CuHgTlTe3 (Cm) / r2SCAN / mean distance between the thallium site and the 4 closest atoms 2.907 angstrom
TlBiS (C2/m) / r²SCAN+D3(BJ) (remark: doubtful) / mean distance between the thallium site and the 4 closest atoms 3.063 angstrom